With ωB97X-D3(BJ), we obtain for the transition state of the gas-phase ligand exchange Ti(N(CH3)2)2Cl2 + SiH2Cl2 → Ti(N(CH3)2)Cl3 + SiH2ClN(CH3)2 (step 1 of 2 on the singlet surface) a magnitude of the imaginary frequency of 86 cm-1 and a total Hirshfeld charge on the first reactant's atoms of 0.01 e.
Calculations on the transition state of the gas-phase addition Ta((CH3)3CN)(N(CH3)2)3 + BCl3 → Ta(BCl2NC(CH3)3)(N(CH3)2)3Cl (step 2 of 2 on the singlet surface) with ωB97X-D3(BJ) yield a magnitude of the imaginary frequency of 43 cm-1, a Ta-Cl distance (additional bond between the two reactants) of 2.73 Å, a Ta-Cl Mayer bond order (additional bond between the two reactants) of 0.40 and a total Hirshfeld charge on the first reactant's atoms of 0.20 e.
Calculations on the transition state of the gas-phase protolysis Ta(NH2)2F3 + NH3 → Ta(NH2)3F2 + HF (singlet path) with ωB97X-D3(BJ) yield a magnitude of the imaginary frequency of 93 cm-1 and a total Hirshfeld charge on the first reactant's atoms of -0.06 e.
With ωB97X-D3(BJ), we obtain for the saddle point for the gas-phase RhF6 + SiCl4 → RhClF5 + SiCl3F ligand-exchange reaction (quartet path, step 2 of 2) a magnitude of the imaginary frequency of 82 cm-1, a total Hirshfeld charge on the first reactant's atoms of -0.22 e and a net spin population on the first reactant's atoms of 2.08.